{"compound": "Au3NbSe3Te", "space_group": "R3m", "method": "HISS", "computed band-gap energy [eV]": 1.68}